Computed values

Q: What does DD-RSH-CAM give for a Pd-for-In substitution in zinc blende InP?
A: The closest palladium–phosphorus distance, charge state -2 is 2.36 Å and the displacement of Pd from the lattice site in charge state -2 is 0.01 Å.